Relaxed structures from a DFT study of F on O's site next to a vacancy of O in ZrSiO4 (I41/amd)

They can include metastable forms, forms that only their symmetry keeps from distorting, and reference structures, such as a clean host or a free molecule. Many lattices were held, and may come from another functional. Learned potentials proposed many of the starting structures, and made any amorphous part.

A supercell with the defect (1 F, 118 O, 30 Si and 30 Zr atoms, net moment 1 μB), relaxed in HSE06:
179
Lattice="-9.9342 3.3114 -8.982 3.3114 9.9342 8.982 9.9342 -3.3114 -8.982" pbc="T T T"
O 0.01 0.445 -16.8
Si 0.008 1.663 -15.723
O 1.232 1.683 -14.654
O -1.201 1.657 -14.637
Zr -3.301 1.621 -14.205
O 3.322 -0.438 -13.804
O -0.001 3.759 -13.145
Zr 0.014 1.674 -12.736
O -4.527 1.645 -12.311
O -2.083 1.662 -12.298
O 2.101 1.665 -12.308
O 2.064 4.974 -11.653
Zr 6.627 -1.661 -11.219
Si -3.311 1.647 -11.233
Si 3.314 1.657 -11.227
Zr -0.019 4.973 -11.222
O -0.018 0.434 -10.833
O -6.613 2.869 -10.814
O 0.006 2.874 -10.81
O 3.311 0.438 -10.15
O 3.304 7.062 -10.152
O -3.317 2.859 -10.146
O 3.306 2.875 -10.149
Si -0.006 1.648 -9.743
Si 6.619 1.65 -9.726
Zr -3.318 4.962 -9.728
Zr 3.27 4.969 -9.723
O 5.408 -1.667 -9.302
O 7.84 -1.67 -9.303
O -5.406 4.964 -9.315
O -1.228 4.973 -9.301
O 1.199 4.98 -9.302
O 5.364 4.961 -9.3
O 1.21 1.642 -8.662
O -1.224 1.657 -8.666
O 5.403 1.643 -8.648
O 1.218 8.276 -8.634
Si 6.623 -1.671 -8.222
Zr 3.307 1.649 -8.235
Zr -3.309 1.655 -8.232
Si -6.622 4.971 -8.235
Si -0.015 4.976 -8.218
Zr 3.316 8.281 -8.238
O 3.316 -0.445 -7.814
O 3.29 3.744 -7.817
O -3.309 3.75 -7.81
O -3.314 6.184 -7.811
O 3.305 6.179 -7.813
O 6.606 3.74 -7.151
O -6.618 3.755 -7.157
O -0.003 3.754 -7.152
O -6.612 6.192 -7.163
O 6.603 6.18 -7.151
O 6.627 -0.452 -7.149
O -0.008 6.191 -7.132
Zr 6.621 1.639 -6.73
Zr -0.003 1.66 -6.746
Si -3.308 4.969 -6.732
Si 3.311 4.959 -6.737
Zr 0.019 8.276 -6.675
O 2.091 1.647 -6.324
O 4.525 1.648 -6.319
O -4.522 1.655 -6.318
O -2.092 1.661 -6.319
O 8.718 1.655 -6.321
O -4.516 8.281 -6.318
O -2.072 8.274 -6.279
O 2.134 8.281 -6.319
O 4.554 8.278 -6.348
O 4.535 4.938 -5.668
O -4.525 4.966 -5.655
O -2.092 4.984 -5.652
O 8.711 4.968 -5.66
O 2.104 4.962 -5.65
Si 3.307 1.646 -5.244
Si -3.307 1.657 -5.237
Si 9.934 1.663 -5.243
Zr -6.617 4.97 -5.242
Zr 0.011 4.994 -5.22
Zr 6.623 4.96 -5.236
Si -3.305 8.276 -5.223
Si 3.358 8.279 -5.248
O -0.002 0.442 -4.831
O 6.626 0.426 -4.819
O 0.007 2.878 -4.821
O 6.625 2.861 -4.819
O -6.632 7.068 -4.827
O 0.157 7.07 -4.756
O 6.634 7.059 -4.82
O 0.155 9.483 -4.755
O 3.305 0.43 -4.166
O -3.307 2.873 -4.16
O 3.312 2.861 -4.162
O 9.925 2.878 -4.162
O 3.436 7.039 -4.194
O 3.439 9.519 -4.194
O -3.338 7.062 -4.141
O -3.339 9.49 -4.143
Zr 3.326 4.951 -3.751
Si -6.661 8.286 -3.756
Si 6.62 1.643 -3.744
Si 0.002 1.659 -3.748
Zr -3.31 4.966 -3.74
Zr 9.934 4.969 -3.735
Si 0.69 8.277 -3.709
Si 6.641 8.278 -3.747
O -5.403 4.968 -3.322
O -1.214 4.975 -3.327
O 1.23 4.96 -3.312
O 5.414 4.955 -3.324
O 7.843 4.962 -3.319
O 5.403 1.646 -2.665
O 7.833 1.647 -2.659
O -1.214 1.656 -2.665
O 1.217 1.654 -2.666
O -5.455 8.285 -2.663
O 5.425 8.277 -2.66
O 7.849 8.279 -2.66
F -1.366 8.277 -2.614
Zr 3.354 8.28 -2.31
Zr 3.311 1.652 -2.249
Si 0.001 4.974 -2.249
Si 6.627 4.961 -2.241
Zr -3.417 8.274 -2.228
O 3.297 6.191 -1.85
O -3.305 3.747 -1.823
O 3.324 3.752 -1.83
O 9.931 3.752 -1.815
O -3.33 6.182 -1.817
O 9.937 6.18 -1.816
O -3.325 10.367 -1.824
O 6.624 3.745 -1.163
O -0.006 3.761 -1.166
O -0.008 6.207 -1.192
O 6.625 6.181 -1.167
O -0.006 10.348 -1.194
Zr 0 1.658 -0.751
Si 3.311 4.977 -0.76
Si -3.308 11.589 -0.753
Si 9.934 4.966 -0.729
Zr -0.073 8.278 -0.739
Zr 6.622 8.274 -0.741
O 2.074 8.28 -0.431
O 2.096 1.66 -0.333
O -2.144 8.275 -0.326
O 4.523 8.281 -0.336
O -2.095 4.97 0.331
O 2.092 4.97 0.316
O 4.528 4.984 0.321
O 8.715 4.966 0.347
O -4.523 11.594 0.321
O -2.09 11.58 0.326
Zr -0.001 4.97 0.748
Si 3.268 8.283 0.699
Zr 6.633 4.964 0.755
Si -3.348 8.271 0.761
O -0.002 2.878 1.16
O 0.003 7.059 1.175
O 6.626 7.055 1.168
O 0.004 9.501 1.175
O 9.932 7.048 1.848
O 3.269 7.07 1.792
O 3.266 9.495 1.793
Zr 3.315 4.977 2.23
Si -0.004 8.28 2.249
Si 6.622 8.271 2.246
Zr -3.302 11.589 2.238
O 1.217 4.969 2.66
O 1.209 8.281 3.33
O 5.395 8.276 3.312
O 7.836 8.256 3.33
Zr 3.301 8.286 3.722
O 3.298 6.191 4.147
O 0.003 10.374 4.824
Zr 6.619 8.271 5.237
O 2.093 8.28 5.654
O 4.525 8.278 5.652
Si 3.31 8.28 6.731
O 3.312 9.496 7.812
